At the DFT-r2SCAN level, a copper atom occupying a manganese lattice site in MnFe2NiB2 (Fmm2) (1 in every 6 substituted) (remark: doubtful: it includes the strain energy of another functional's geometry) shows an energy of substitution of 1.04 eV. At the PBE+D3(BJ) level, the (001) surface of LiF (Fm-3m) (9.8 Å film) shows an E_vac − E_CBM of 0.61 eV. As measured, LiF (Fm-3m) has an electron affinity of 1 eV (nanostructure, 15 nm nanocrystalline film on Si(001), not epitaxial, (e). At the revPBE level, a (010)-oriented surface of Pb5Se2Te3 (C2/m) (9.5-Å-thick slab) shows a calculated energy band gap of 0.87 eV. At the AM05 level, ilmenite zinc metastannate shows a formation energy of -1.48 eV per atom. At the LDA+U level, a neutral barium vacancy (10-fold site) in Ba3TiO5 (I4/mcm) (36 atoms per supercell) shows a net spin magnetization integrated over the cell of 2 μ_B and a largest on-site spin moment of 0.430 μ_B. According to DFT-PBEsol, an aluminum atom occupying a nickel lattice site (next to 8 Ni and 4 Si) in Ni6GeSi (P4/mmm) (with 16.7% aluminum) has a near-Fermi-level density of states (DOS, window half-width ≈ 0.4 eV) of 0.619 states/eV per atom. According to PET-OMAD-S (machine-learned potential), a phosphorus atom occupying a sulfur lattice site (site 3 of 3) in W2S3Te (P3m1) (1 in every 12 substituted) (remark: doubtful: it includes the strain energy of another functional's geometry) has an energy of substitution of 1.24 eV. According to SevenNet-l3i5 (machine-learned potential), a neutral sulfur vacancy (next to 3 W) in TaWS2Se2 (P3m1) (24-atom host supercell, chemical potentials taken from the elemental phases) (remark: doubtful: it includes the strain energy of another functional's geometry) has a defect formation enthalpy ΔHf of 2.88 eV. At the BLYP level, RuCuAl2 (P4/mmm) shows a near-Fermi-level density of states (DOS, window half-width ≈ 0.2 eV) of 0.294 states/eV per atom and an average vF of 6.778 10⁵ m/s. According to PET-OMat-S (machine-learned potential), a (001)-oriented surface of cadmium(II) chloride (Pnnm) (7.8-Å-thick slab) has a surface energy γ of 0.13 J/m². At the DFT-PBEsol level, a (110)-oriented surface of TiHfCN (P4/mmm) (4.4-Å-thick slab) (remark: doubtful: it includes the strain energy of another functional's geometry) shows a surface energy γ of 1.98 J/m². According to PBE+D3(BJ), Mg2GaAl3O8 (R-3m) has a formation energy of -2.85 eV per atom.